{"formula": "PtGeSTe", "sg": "R3m", "xc": "PET-OMat-S (machine-learned potential)", "shear modulus (Hill average) [GPa]": 24.93, "Young's modulus (Hill average) [GPa]": 66.89, "elastic constant C11 [GPa]": 110.6, "elastic constant C12 [GPa]": 56.55, "elastic constant C13 [GPa]": 57.72, "elastic constant C33 [GPa]": 78.64}
{"formula": "ordered Hf0.5Ti0.5SSe", "case": "ultrathin sheet, +1.5% uniaxial strain along the shortest lattice vector, other dimensions fixed", "xc": "r²SCAN", "mean distance to the nearest neighbour [Å]": 2.508, "height between the outermost atoms [Å]": 2.957, "shortest distance from S to its first shell of neighbours [Å]": 2.458, "longest distance from S to its first shell of neighbours [Å]": 2.515}
{"formula": "InCdScO4", "sg": "Imma", "case": "+3% strain applied along the [100] axis", "xc": "PBE", "longest distance from In to its first shell of neighbours [Å]": 2.223, "mean transverse strain [%]": -0.944}
{"formula": "Si6CSn5", "sg": "Cm", "xc": "PET-OMat-S (machine-learned potential)", "volume [Å³ per atom]": 22.3}
{"formula": "HgP4", "sg": "P2_1/c", "xc": "revTPSS", "computed band gap [eV]": 0.72}
{"formula": "V4P2O", "sg": "P-6m2", "xc": "PET-OMat-S (machine-learned potential)", "remark": "without LO-TO splitting", "top optical phonon [cm⁻¹]": 559}
{"formula": "CrYO3", "sg": "R-3c", "case": "(0001)-plane biaxial strain: -0.5%", "xc": "LDA", "net moment [μB per atom]": 0.00}
{"formula": "MgPb3", "sg": "P-6m2", "xc": "PET-OMat-S (machine-learned potential)", "volume [Å³ per atom]": 29.9}